DFT results

With HSE06 ΔSCF on r²SCAN+rVV10 geometries, we obtain for an N atom (in NH2; bonded to 2 H, and to 2 Ga of the surface) of the adsorbed product of the step NH3 → NH2* + H* (NH3 dissociates at a bond to H) on bare β-Ga<sub>2</sub>O<sub>3</sub> (010) surface (surface coverage 0.73 nm⁻²) (remark: its lab check passed, but had no case like this; the surface is metastable, as it has a lower form; the product may have lower forms) a core-level N 1s binding energy (from the vacuum level of the adsorbate-free surface, calibrated to one measured line) of 405.35 eV. With HSE06, we obtain for the (Ta<sub>Hf</sub> + Sc<sub>Hf</sub>) complex in hafnium(IV) oxide (HfO<sub>2</sub>) (Pca2<sub>1</sub>, orthorhombic) (lowest-energy configuration for each charge state) (remark: the supercell may bias an open shell's anisotropy; not checked against measurements) a slope of the formation energy with tensile biaxial strain in the (001) plane (charge -1, Fermi level at the valence band top) of 28 meV/% and a slope of the formation energy with tensile strain under uniaxial stress along [100] (charge -1, Fermi level at the valence band top) of 40 meV/%. With harmonic transition-state theory on optB88-vdW//rev-vdW-DF2, we obtain for HCOOH* → CHOH* + O* on Cp-precovered Ir(211) (1.6 Cp/nm²) (lateral cell area: 1.82 nm²) (remark: the same calculation in rev-vdW-DF2 missed its lab check on clean surfaces' barriers) a log10 of the forward rate constant in s⁻¹ (200 °C) of 6.3, a log10 of the forward rate constant in s⁻¹ (300 °C) of 7.4, a log10 of the forward rate constant in s⁻¹ (400 °C) of 8.1 and a log10 of the backward rate constant in s⁻¹ (300 °C, per site at unit coverages) of 2.2. Calculations on the band of the symmetric N-H stretch of NH2 bonded to Hf (one mode per cell) at the reacting site before the step N-HfCl2(NH2)* + NH3 → N-HfCl(NH2)2* + HCl (earlier: HfCl4 binds at N-H and loses Cl as HCl, then NH3 replaces the grafted group's Cl with NH2, releasing HCl) on β-Si<sub>3</sub>N<sub>4</sub>(0001) with 6.0 NH<sub>2</sub>/nm² and 6.0 NH/nm² (A<sub>cell</sub> = 1.5 nm²) with PBEsol (remark: not checked against measurements) yield an infrared intensity (per cell, field normal to the surface) of 0.2 km/mol. With PW6B95-D3(BJ)//ωB97X-D3(BJ), we obtain for the gas-phase abstraction by NH<sub>2</sub> from Al(CH<sub>3</sub>CH(CH<sub>3</sub>)O)(CH<sub>3</sub>)<sub>2</sub>, giving Al(CH<sub>3</sub>CH(CH<sub>2</sub>)O)(CH<sub>3</sub>)<sub>2</sub> + NH<sub>3</sub> (remark: the same calculation in ωB97M-V missed its lab check on activation energies; the saddle lies below the separated products) an activation enthalpy at 298 K (from separated reactants, doublet path) of -63.8 kJ/mol. Calculations on the point defect O<sub>i</sub> in A-type lanthanum sesquioxide (spin magnetic moments of 0 and 1 μB in charge states 0 and -1, respectively, metastable in charge state -1) with DD-r²SCAN (remark: one charge is never the lowest (negative U); such values missed their lab check) yield a relaxation energy (charge 0, from the geometry of charge -1) of 1.06 eV, a Huang Rhys factor (charge 0, from the geometry of charge -1) of 31, an effective phonon energy (charge 0, along the 0/-1 configuration coordinate) of 29 meV and an effective phonon energy (charge -1, along the 0/-1 configuration coordinate) of 28 meV. Calculations on near-interfacial C_i defect in an a-Al<sub>2</sub>O<sub>3</sub>/a-InGaZn<sub>4</sub>O<sub>7</sub> stack (0.1 Å into the amorphous Al2O3 from interface 2, bonded to 2 O + 1 Zn at charge +3, bonded to 1 Ga + 1 O + 1 Zn at charge 0) with HSE06 (remark: one site in one model) yield a net spin moment (charge state 0) of 0.00 μB, a length of the C atom's shortest bond, to O (charge state 0) of 1.214 Å and an intrinsic atomic orbital (IAO) charge of the C atom (charge state 0) of -0.28 e. Calculations on the (W<sub>Hf</sub> + C<sub>O</sub>) complex in ordered Hf<sub>0.5</sub>Zr<sub>0.5</sub>O<sub>2</sub> (Pc, monoclinic) (polar orthorhombic phase, Hf and Zr in alternate (001) planes, charge -1, spin 1/2, on the O site with 1 Hf and 2 Zr at a mean 2.11 Å, about C1 symmetry, nucleus: Zr with 6 O at 2.10 to 2.28 Å and 1 C at 2.15 Å, 3.53 Å from the atom with the most spin) with r²SCAN on HSE06 geometries (remark: hardly checked against measurements for such a metal; the isotropic part lacks core polarization; in a test radical the isotropic part was over 25% off the all-electron value) yield an axial ⁹¹Zr hyperfine coupling b (A∥ = a + 2b) of 0.90 MHz. With PBEsol, we obtain for wurtzite GaN co-doped with Be (4.17% of cation sites) and Si (4.17% of cation sites) (cell and ions relaxed to zero stress, one Ga<sub>44</sub>Be<sub>2</sub>Si<sub>2</sub>N<sub>48</sub> SQS cell, single ferroelectric domain) (remark: not checked against measurements) a piezoelectric constant e33 of 0.72 C/m², a piezoelectric constant e31 of -0.41 C/m², a piezoelectric constant e15 of -0.27 C/m² and a piezoelectric constant e31,f of a clamped film of -0.58 C/m². Calculations on the point defect B<sub>i</sub> in ceria (ceric oxide) with r²SCAN with HSE06 band edges + a polaron self-interaction correction (remark: a lower state may be missing) yield a zero phonon line (hole capture at charge +2) of 2.91 eV, a relaxation energy (hole capture at charge +2) of 0.63 eV, a mean phonon energy (hole capture at charge +2) of 66 meV, a lower bound on the Huang Rhys factor (hole capture at charge +2) of 9.5, a classical barrier to nonradiative capture (hole capture at charge +2) of 2.07 eV and an emission width at 300 K (hole capture at charge +2) of 0.52 eV. With B3LYP-D4/C-PCM, we obtain for TS1 of aqueous Si-Ge oxidation by H<sub>2</sub>O<sub>2</sub> in the SiGe cluster model Si(OH)<sub>3</sub>-Ge(GeH<sub>3</sub>)<sub>3</sub> (3 further explicit waters, etchant at 1 mol/L, multistep oxidation; at this point: Si-O forms and H transfer) a Si-Ge distance (bond to the leaving group) of 2.411 Å, a magnitude of the imaginary frequency of 536 cm-1, a Si-O distance (forming bond) of 1.993 Å and an angle between the forming bond and the bond to the leaving group of 84 degrees. With rev-vdW-DF2, we obtain for the Si-terminated C49-TiSi<sub>2</sub>(021) surface with one Si atom 5.4 Å below it replaced by Mg (lattice constants in the order a < c < b) (remark: this method missed its lab check on pure metals; the real surface would probably be partly covered by its own adatoms) a substitution energy (Mg taken from solid Mg, Si returned to solid Si) of 1.28 eV. Calculations on an H atom (neighbours Ga at 1.53 Å (which has 3 O); nearest O at 2.33 and 2.36 Å) at an O vacancy holding one H (charge 0; as H on metal; the missing O was bonded to 2 In and 2 Ga; nearest metals Ga at 2.0 Å, In at 2.1 Å, Ga at 2.2 Å, In at 2.2 Å and Zn at 3.4 Å) in amorphous In-Ga-Zn-O (In:Ga:Zn = 2:3:1) with HSE06 on r²SCAN geometries (remark: a learned potential made the glass; it may ionize in a larger cell; this form is never the stable one in HSE06) yield a net s spin on the atom (in its PAW sphere) of 0.015 electrons. With r²SCAN+rVV10, we obtain for the band of the O-H stretch of weakly hydrogen-bonded OH bonded to Si (2 modes per cell) at the reacting site before the step O-H* + O-MoOCl3* → (O)2MoOCl2* + HCl (earlier: MoOCl4 binds at O-H and loses Cl as HCl) on amorphous SiO2 with 4.1 OH per nm² (1.5 nm² cell) (remark: such values missed their lab check in r2SCAN+rVV10; one small patch, and a learned potential made the glass; rough for a hydrogen-bonded group) an anharmonic wavenumber (Morse estimate) of 3544 cm-1. With r2SCAN, we obtain for IrAl3 (P63/mmc) (Na3As-type structure, in tension along [10-10], other stresses relaxed) a true tensile stress (at 13.1% tensile strain) of 12.3 GPa, a true tensile stress (at 13.4% tensile strain) of 9.74 GPa, a true tensile stress (at 13.8% tensile strain) of 8.85 GPa and a true tensile stress (at 15% tensile strain) of 3.44 GPa. With PBEsol ΔSCF on r²SCAN+rVV10 geometries, we obtain for an Al atom (bonded to O and 2 C, and to O of the surface) of intact adsorbed AlMe2(OiPr) on clean anatase TiO<sub>2</sub>(101) surface (surface coverage 0.86 nm⁻²) (remark: its lab check passed, but had no case like this; its calibration, in a metal, may not carry over) a core-level Al 2p3/2 binding energy (from the vacuum level of the adsorbate-free surface, calibrated to one measured line) of 78.30 eV.